Computed values

BaCuO$_7$Po$_2$ (Ama2, orthorhombic) was studied in DFT-HSE06, where its computed band-gap energy equals 1.7 eV.
Ni10Sn5P3 (P-1) was studied in DFT-r2SCAN, where its density of states at the Fermi level equals 0.39 per eV per atom.
Ru$_2$WZn (P4/mmm, tetragonal) was studied in DFT-r2SCAN, where its computed band gap with SOC equals 0.00 eV.
Y2Pd3Al (P63/mmc) was studied in DFT-r2SCAN, where its Y 4d contribution to N(E$_F$) in states per eV per Y atom equals 0.71, its Pd 4d contribution to N(E$_F$) in states per eV per Pd atom equals 0.24 and its Al 3p contribution to N(E$_F$) in states per eV per Al atom equals 0.87.
Within DFT-r2SCAN, AuGe$_4$Pt$_3$Y$_2$ (P$\bar{4}$m2, tetragonal) is found to have a closest Pt–Ge contact distance of 2.41 Å, a closest Au–Ge contact distance of 2.57 Å and a closest Y–Ge contact distance of 3.25 Å.
CdSc2Se4 (Fd-3m) was studied in DFT-HSE06, where its computed smallest valence-to-conduction band separation at the same k-point equals 1.35 eV, its computed band gap with SOC equals 1.20 eV and its computed lowest direct energy gap with spin–orbit effects equals 1.20 eV.
C4H12AlN (P21/c) was studied in r2SCAN+rVV10, where its main component V$_{zz}$ of the EFG tensor at N equals -6.91 ×10²¹ V/m², its EFG asymmetry (N) equals 0.86, its modulus of the nitrogen nuclear quadrupole coupling e²Qq/h equals 3.41 MHz, its highest NQR transition frequency for N equals 3.29 MHz, its main component V$_{zz}$ of the EFG tensor at Al equals -3.89 ×10²¹ V/m² and its EFG asymmetry (Al) equals 0.84.
Nb$_3$S$_6$W (P6$_3$22, hexagonal) was studied in DFT-r2SCAN, where its K/G equals 1.44, its v$_l$ equals 6.09 km/s, its S-wave velocity V$_S$ equals 3.66 km/s, its average acoustic velocity equals 4.05 km/s, its Debye temperature (Θ$_D$) equals 462 K and its glass limit of κ$_{lat}$ equals 1.1 W/mK.
Within DFT-r2SCAN, ZrTaNb (Imma) is found to have a density of states at the Fermi level with spin-orbit coupling of 1.70 per eV per atom and an atomisation energy per atom including spin-orbit effects of 6.42 eV atom⁻¹.
Within DFT-r2SCAN, Ge$_4$Ni$_2$Y$_3$ (C2/m, monoclinic) is found to have a reflectance at 450 nm of 45 %, a reflectance at 550 nm of 43 %, a reflectance at 633 nm of 46 % and a reflectance at 650 nm of 47 %.
HfLaN$_2$ (R$\bar{3}$m, rhombohedral) was studied in DFT-r2SCAN, where its reflectance at 450 nm equals 15 %, its reflectance at 550 nm equals 13 %, its reflectance at 633 nm equals 42 % and its reflectance at 650 nm equals 50 %.
Within r2SCAN+rVV10, K$_2$STe$_2$Zn$_2$ (C2/m, monoclinic) is found to have a computed smallest valence-to-conduction band separation at the same k-point of 2.16 eV and a computed band gap with SOC of 1.79 eV.